Calculated properties

| Compound | Space group | Case | Method | Remark | Result |
|---|---|---|---|---|---|
| tetragonal As2BaIrNi | I-4m2 | neutral nickel vacancy (VNi), supercell size: 25 atoms | r²SCAN | - | density of states within about 0.4 eV of the Fermi level 0.757 states/eV per atom |
| tetragonal AlFe2GaIr2Mn2 | P-4m2 | - | PBEsol | - | density of states within about 0.4 eV of the Fermi level 0.942 states/eV per atom; spin polarisation near the Fermi level -15.41 %; largest spin moment on one atom 2.806 μB; magnetocrystalline anisotropy (positive for an easy axis) 0.001 meV/atom; magnetocrystalline anisotropy per volume (positive for an easy axis) 0.016 MJ/m³; orbital moment of the most magnetic element 0.054 μB |
| InGa5N5Sb | P3m1 | neutral F interstitial, 36-atom cell | r²SCAN | - | density of states within about 0.4 eV of the Fermi level 0.089 states/eV per atom |
| tetragonal AgAl4 | I4/mmm | cadmium replacing silver (CdAg), site fraction 1/5 | HSE06 | doubtful | density of states within about 0.4 eV of the Fermi level 0.318 states/eV per atom |
| hexagonal BaFeO3 | - | - | r2SCAN+rVV10 | - | density of states within about 0.4 eV of the Fermi level 0.228 states/eV per atom; spin polarisation near the Fermi level -92.14 %; largest spin moment on one atom 3.751 μB |
| BaVS3 | Cmc21 | - | PBEsol+DMFT | - | largest lasting moment of a d shell in the paramagnet 0.693 μB; largest instantaneous moment of a d shell 1.836 μB; mass enhancement of the quasiparticles 1.659 |
| monoclinic C3N2Zr6 | C2/m | neutral nitrogen vacancy (VN), 33-site supercell, all Δμ = 0 relative to the elemental phases | PET-OMat-S (machine-learned potential) | - | defect formation energy 3.82 eV |
| Mn3Fe8Si5 | Pm-3m | - | PET-OMat-S (machine-learned potential) | - | bulk modulus 276 GPa |